Calculations on the etch step (*NH)2(*O)Si(OH) + HF(g) + HF(g) → (*NH)2SiF(OH) + *OH + HF(g) (HF breaking the Si-O back bond, with a second HF as the proton's relay) on a-Si2N2O (1.7 NH2 nm⁻², 3.4 OH nm⁻², 3.4 NH nm⁻²) (Si site with initial bond lengths Si-O 1.62, 1.66 Å and Si-N 1.70, 1.73 Å, breaking the 1.66 Å bond, 1.18 nm² cell) with r²SCAN+rVV10 (remark: its edge-sharing tetrahedra may be unusually reactive; one patch of a glass that a learned potential made; one site of one small amorphous model; the surface is metastable, as it has a lower form) yield a calculated band gap Eg of the thin slab after reaction (surface states included, any gas-phase product removed) of 4.47 eV.

With HSE06-D3(BJ)//r²SCAN+rVV10, we obtain for the etch step (*Si)(*SiH)2SiF + F(g) → (*SiH)2SiF2 + *Si• (F• breaking the Si-Si back bond) on Si(110), with one H on each top Si atom (1.25 nm² cell) (remark: its k-points omit Γ, so the gap may be too wide) a calculated Eg of the thin slab before reaction, surface states included of 2.51 eV, a vacuum-aligned HOMO level of the starting slab of -5.70 eV, a vacuum-referenced lowest unoccupied eigenvalue of the slab prior to the step of -3.18 eV and a calculated band gap of the thin slab with adsorbed products, including surface states of 1.49 eV.

Calculations on the etch step (*Ge)SiH3 + HF(g) → *GeH + SiH3F(g) (HF breaking the last Si-Ge back bond) on Ge(111) surface with each topmost Ge atom bonded to one H atom (1.25 nm² surface cell) with HSE06-D3(BJ)//r²SCAN+rVV10 (remark: its k-points omit Γ, so the gap may be too wide) yield a calculated Eg of the thin slab before reaction, surface states included of 1.82 eV, a vacuum-aligned HOMO level of the starting slab of -4.87 eV, a vacuum-referenced lowest unoccupied eigenvalue of the slab prior to the step of -3.05 eV, a calculated thin-slab band gap including surface states at the transition state of 1.83 eV, a calculated band gap Eg of the thin slab after reaction (surface states included, any gas-phase product removed) of 1.82 eV and a slab HOMO energy vs. vacuum after reaction, with any gas-phase product removed of -4.87 eV.

Calculations on the reaction O-H* + O-Sn(iPr)(NMe2)2* → (O)2Sn(iPr)(NMe2)* + HNMe2 (later ligand exchange; following O-H* + Sn(iPr)(NMe2)3 → O-Sn(iPr)(NMe2)2* + HNMe2; the grafted Sn is bonded to one O of the surface) on OH-terminated amorphous SiO2 (4.1 OH nm⁻²) (1.45 nm² supercell) with HSE06-D3(BJ)//r²SCAN+rVV10 (remark: one patch of a glass that a learned potential made) yield a calculated thin-slab Eg including surface states prior to reaction of 4.74 eV, a vacuum-referenced highest occupied level of the unreacted slab of -5.71 eV, a lowest unoccupied eigenvalue of the slab prior to the step (E_vac = 0) of -0.97 eV and a calculated band gap of the thin slab at the transition state (surface states included) of 4.51 eV.

With HSE06-D3(BJ)//r²SCAN+rVV10, we obtain for the reaction N-Zr(C5H5)(NH2)2* + NH3 → N-Zr(NH2)3* + CpH (co-reactant's ligand exchange; following N-H* + ZrCp(NMe2)3 → N-Zr(C5H5)(NMe2)2* + HNMe2 and then N-Zr(C5H5)(NMe2)2* + NH3 → N-Zr(C5H5)(NH2)(NMe2)* + HNMe2 and then N-Zr(C5H5)(NH2)(NMe2)* + NH3 → N-Zr(C5H5)(NH2)2* + HNMe2; the grafted Zr is bonded to one NH of the surface) on (0001)-oriented beta-Si3N4 with surface concentrations of 6.0 NH2/nm2 and 6.0 NH/nm2 (1.50 nm² supercell) a calculated thin-slab Eg including surface states prior to reaction of 4.11 eV, a vacuum-referenced highest occupied level of the unreacted slab of -4.96 eV, a lowest unoccupied eigenvalue of the slab prior to the step (E_vac = 0) of -0.86 eV, a calculated band gap of the thin slab at the transition state (surface states included) of 3.71 eV, a calculated band gap of the thin slab after the reaction step (surface states included, any gas-phase product removed) of 4.08 eV and a slab HOMO energy vs. vacuum after reaction (any gas-phase product removed) of -4.99 eV.

With HSE06-D3(BJ)//r²SCAN+rVV10, we obtain for the reaction O-TiCl3* + H2O → O-TiCl2(OH)* + HCl (co-reactant's ligand exchange; following O-H* + TiCl4 → O-TiCl3* + HCl; the grafted Ti is bonded to two O of the surface) on (-111) surface of monoclinic HfO2, hydroxylated with 2.3 terminal and 2.3 bridging OH per nm² (1.31 nm² supercell) a calculated thin-slab Eg including surface states prior to reaction of 4.67 eV, a vacuum-referenced highest occupied level of the unreacted slab of -8.53 eV, a lowest unoccupied eigenvalue of the slab prior to the step (E_vac = 0) of -3.86 eV, a calculated band gap of the thin slab after the reaction step (surface states included, any gas-phase product removed) of 5.24 eV, a slab HOMO energy vs. vacuum after reaction (any gas-phase product removed) of -7.85 eV and a vacuum-referenced LUMO level of the slab after the step and desorption of any gaseous product of -2.61 eV.

With HSE06-D3(BJ)//r²SCAN+rVV10, we obtain for the reaction I* + H* → HI(g) (recombinative desorption) at neighbouring atoms of two dimers in one row (Si-I and Ge-H) on otherwise clean Si(001)-2×1 (2.36 nm² cell) (remark: a state with two lone dangling bonds may have a lower, spin-polarized form; its k-points omit Γ, so the gap may be too wide) a calculated band gap of the thin slab after the reaction step (surface states included, any gas-phase product removed) of 0.95 eV, a slab HOMO energy vs. vacuum after reaction (any gas-phase product removed) of -5.48 eV and a vacuum-referenced LUMO level of the slab after the step and desorption of any gaseous product of -4.53 eV.

With HSE06-D3(BJ)//r²SCAN+rVV10, we obtain for the etch step (*C)2SiH2 + H(g) → (*C)SiH3 + *C• (H• breaking the Si-C back bond, from the Si side; once the site has reacted with 1 H2) on 4H-SiC(0001):H (1 H per top Si) (0.98 nm² surface cell) (remark: on the hexagonally stacked one of this polytype's two terraces) a calculated band gap of the thin slab with adsorbed products, including surface states of 2.31 eV.

With HSE06-D3(BJ)//r²SCAN+rVV10, we obtain for the etch step *AlCl + Cl2(g) → *AlCl-Cl + Cl (on 1 Al), where Cl is shared with Al (Cl2 splitting its Cl-Cl bond; once the site has reacted with 1 Cl2) on clean (10-10) facet of AlN (0.93 nm² surface cell) (remark: its electronic state is in doubt; the product is barely a minimum) a calculated band gap of the thin slab with adsorbed products, including surface states of 1.12 eV.

Calculations on the etch step COF2(g) → COF (on 1 Ga and 1 O) + F (on 2 Zn), with the surface's O-Ga and In-O formed (COF2 breaking its C-F bond) on adsorbate-free amorphous InGaZnO4 (1.16 nm² surface cell) with HSE06-D3(BJ)//r²SCAN+rVV10 (remark: one patch of a glass that a learned potential made) yield a calculated Eg of the thin slab before reaction, surface states included of 2.99 eV, a vacuum-aligned HOMO level of the starting slab of -8.03 eV, a vacuum-referenced lowest unoccupied eigenvalue of the slab prior to the step of -5.04 eV and a calculated band gap of the thin slab with adsorbed products, including surface states of 2.74 eV.

With HSE06-D3(BJ)//r²SCAN+rVV10, we obtain for the etch step *SbH + HBr(g) → Br (on 1 Ga) + *SbH-H (HBr splitting its H-Br bond; once the site has reacted with 1 HBr) on clean (110) facet of GaSb (1.58 nm² surface cell) (remark: its k-points omit Γ, so the gap may be too wide) a calculated Eg of the thin slab before reaction, surface states included of 1.66 eV, a vacuum-aligned HOMO level of the starting slab of -5.46 eV, a vacuum-referenced lowest unoccupied eigenvalue of the slab prior to the step of -3.80 eV, a calculated thin-slab band gap including surface states at the transition state of 1.65 eV and a calculated band gap of the thin slab with adsorbed products, including surface states of 1.64 eV.

With HSE06-D3(BJ)//r²SCAN+rVV10, we obtain for the reaction O-H* + O-W(NtBu)2(NMe2)* → (O)2W(NtBu)2* + HNMe2 (later ligand exchange; following O-H* + W(NtBu)2(NMe2)2 → O-W(NtBu)2(NMe2)* + HNMe2; the grafted W is bonded to one O and two OH of the surface) on hydroxylated α-Al2O3(0001), with 15.3 bridging OH per nm² (1.37 nm² supercell) a calculated thin-slab Eg including surface states prior to reaction of 4.10 eV, a vacuum-referenced highest occupied level of the unreacted slab of -5.02 eV, a lowest unoccupied eigenvalue of the slab prior to the step (E_vac = 0) of -0.92 eV and a calculated band gap of the thin slab at the transition state (surface states included) of 4.66 eV.

Calculations on the etch step *PH2 + *PH → *P + PH3(g) (PH3 forming from PH2 and a neighbouring PH; once the site has reacted with 3 HF) on clean (110) facet of GaP (1.25 nm² surface cell) with HSE06-D3(BJ)//r²SCAN+rVV10 (remark: its k-points omit Γ, so the gap may be too wide; the initial surface may have a lower form) yield a calculated Eg of the thin slab before reaction, surface states included of 2.35 eV, a vacuum-aligned HOMO level of the starting slab of -6.26 eV and a vacuum-referenced lowest unoccupied eigenvalue of the slab prior to the step of -3.92 eV.

Calculations on the etch step CCl4(g) → CCl3 (near the surface, with no covalent bond to it) + Cl (on 2 In), where the CCl3 is held as a cation (CCl4 breaking its C-Cl bond) on adsorbate-free bixbyite In2O3(111) (1.78 nm² surface cell) with HSE06-D3(BJ)//r²SCAN+rVV10 yield a calculated Eg of the thin slab before reaction, surface states included of 2.35 eV, a vacuum-aligned HOMO level of the starting slab of -7.22 eV, a vacuum-referenced lowest unoccupied eigenvalue of the slab prior to the step of -4.87 eV, a calculated thin-slab band gap including surface states at the transition state of 1.61 eV and a calculated band gap of the thin slab with adsorbed products, including surface states of 1.88 eV.

With HSE06-D3(BJ)//r²SCAN+rVV10, we obtain for the etch step *In + *PH2 + HF(g) → *In-F + PH3(g) (HF turning PH2 into PH3; once the site has reacted with 2 HF) on clean (110) facet of InP (1.47 nm² surface cell) (remark: its k-points omit Γ, so the gap may be too wide; the saddle covers only a later part of the step) a calculated thin-slab band gap including surface states at the transition state of 2.34 eV.

Calculations on the etch step HCl(g) → Cl (on 1 Cu) + H (on 1 O), with the surface's Cu-Cu formed, and Cu-Cu parted (HCl splitting its H-Cl bond, starting over Cu and O) on clean (111) facet of Cu2O (1.24 nm² surface cell) with HSE06-D3(BJ)//r²SCAN+rVV10 (remark: the surface is metastable, as it has a lower form) yield a calculated Eg of the thin slab before reaction, surface states included of 2.05 eV, a vacuum-aligned HOMO level of the starting slab of -5.84 eV, a vacuum-referenced lowest unoccupied eigenvalue of the slab prior to the step of -3.79 eV and a calculated band gap of the thin slab with adsorbed products, including surface states of 1.93 eV.

With HSE06-D3(BJ)//r²SCAN+rVV10, we obtain for the reaction O-H* + Zr(MeCp)2Me(OMe) → O-Zr(MeCp)2Me* + MeOH (first ligand exchange) on monoclinic ZrO2(-111) hydroxylated to 4.5 bridging OH/nm² (1.33 nm² supercell) a calculated thin-slab Eg including surface states prior to reaction of 5.54 eV, a vacuum-referenced highest occupied level of the unreacted slab of -7.23 eV, a lowest unoccupied eigenvalue of the slab prior to the step (E_vac = 0) of -1.69 eV, a calculated band gap of the thin slab at the transition state (surface states included) of 4.48 eV, a calculated band gap of the thin slab after the reaction step (surface states included, any gas-phase product removed) of 4.33 eV and a slab HOMO energy vs. vacuum after reaction (any gas-phase product removed) of -5.81 eV.

Calculations on the reaction O-SnI3* + H2O → O-SnI2(OH)* + HI (co-reactant's ligand exchange; following O-H* + SnI4 → O-SnI3* + HI; the grafted Sn is bonded to one O and one OH of the surface) on hydroxylated rutile SnO2(110), with 4.7 terminal OH and 4.7 bridging OH per nm² (1.29 nm² supercell) with HSE06-D3(BJ)//r²SCAN+rVV10 (remark: sensitive to the slab's thickness) yield a calculated thin-slab Eg including surface states prior to reaction of 1.64 eV, a vacuum-referenced highest occupied level of the unreacted slab of -7.28 eV, a lowest unoccupied eigenvalue of the slab prior to the step (E_vac = 0) of -5.64 eV, a calculated band gap of the thin slab after the reaction step (surface states included, any gas-phase product removed) of 1.76 eV, a slab HOMO energy vs. vacuum after reaction (any gas-phase product removed) of -7.30 eV and a vacuum-referenced LUMO level of the slab after the step and desorption of any gaseous product of -5.54 eV.

With r²SCAN+rVV10, we obtain for the etch step *GaF + *NH + HF(g) + HF(g) → *GaF-F + *NH-H + HF(g) (HF splitting its H-F bond over GaF and NH, with a second HF as the proton's relay) on GaN(10-10), with one F on each top Ga and one H on each top N (0.99 nm² cell) a calculated Eg of the thin slab before reaction, surface states included of 2.89 eV and a calculated band gap Eg of the thin slab after reaction (surface states included, any gas-phase product removed) of 2.83 eV.